Computed values

According to transition-state theory on rev-vdW-DF2//r²SCAN+rVV10, tetrakis(dimethylamido)hafnium adsorbed on a full inhibitor layer of benzoic acid (bound by PhCOOH + OH* → C7H5O2* + H2O; 5.0 per nm²), less one molecule per cell, on non-crystalline HfO2 with 6.7 surface OH groups per square nanometer (in-plane cell area 1.19 nm²) (remark: not checked against measurements; one patch of a glass that a learned potential made; with estimated vibrations) has a common logarithm of k_des in s⁻¹ for the molecularly adsorbed species leaving intact at 150 °C of 12.7.
According to transition-state theory on ωB97M-V//r²SCAN+rVV10, (1-ethyl-1,4-cyclohexadiene)(ethylbenzene)ruthenium adsorbed on amorphous SiO2 with 4.1 Si-CH3 per nm² (1.45 nm² cell, gas at 10 Pa) (remark: not checked against measurements; one patch of a glass that a learned potential made; the slab may have a lower form) has a log10 of the equilibrium fractional coverage by the intact molecule at 250 °C, ignoring reactions of -7.1.
At the transition-state theory on rev-vdW-DF2//r²SCAN+rVV10 level, the reaction EtI → C2H4I* + H* (by C-H scission, with the H going to the surface's N; EtI = iodoethane) on bare TiN(100) (1.16 nm² cell, gas at 10 Pa) (remark: this method missed its lab check on sticking probabilities; a lower path may exist; the product can fall back, so it assumes a further step that takes 1 s; with estimated vibrations) shows a log10 of the net rate per site in s⁻¹ at 150 °C, ignoring competing reactions of -16.7, a log10 of the net rate per site in s⁻¹ at 250 °C, ignoring competing reactions of -16.0, a log10 of the net rate per site in s⁻¹ at 350 °C, ignoring competing reactions of -15.4 and a log10 of the net rate per site in s⁻¹ at 450 °C, ignoring competing reactions of -15.0.
At the rev-vdW-DF2//r²SCAN+rVV10 level, the reaction Ru(EtCp)2 → Ru(EtCp)* + EtCp* (Ru(EtCp)2 = bis(ethylcyclopentadienyl)ruthenium) at a full inhibitor layer of aniline (bound by aniline → C6H6N* + ½ H2; 3.3 per nm²) on Ru (10-10), bare (in-plane cell area 0.92 nm²) (remark: not checked against measurements; crowded by its periodic images; from a constrained structure, not a true saddle; its electronic state is in doubt; r2SCAN+rVV10's magnetism here may be an artefact; the inhibitors move aside, over an unknown barrier) shows a reaction barrier from the adsorbed state of 5.74 eV.
According to r²SCAN+rVV10, RuO4 adsorbed on a full inhibitor layer of butyl(dimethylamino)dimethylsilane (bound by SiMe2(nBu)(NMe2) → SiC8H20N* + ½ H2; 1.3 per nm²) on Cu (111), bare (in-plane cell area 1.48 nm²) has a minimum interatomic distance between O of the adsorbed molecule and Cu of the substrate surface of 1.97 Å, a vertical distance of the precursor's Ru above the undisturbed layer's highest heavy atom of -2.2 Å and a net Bader charge of the adsorbed molecule of -2.14 e.
According to transition-state theory on r²SCAN+rVV10, the reaction [C6H5N]H* + AlEt3 → [C6H5N]AlEt2* + C2H6 (AlEt3 = triethylaluminium) at a full inhibitor layer of aniline (bound by aniline → C6H6N* + ½ H2; 2.7 per nm²) on W (110), bare (surface cell area 1.48 nm², p = 10 Pa) (remark: not checked against measurements; with estimated vibrations) has a lg(k_des/s⁻¹) for gaseous product desorption, T = 250 °C of 11.7 and a log10 of the fraction of impinging molecules that react at 250 °C of -4.0.